formula	space group	method	magnetic moment [μB per atom]
Ti₃Ni₄Sb₄	I4̄2m, no. 121	DFT-PBE	0.00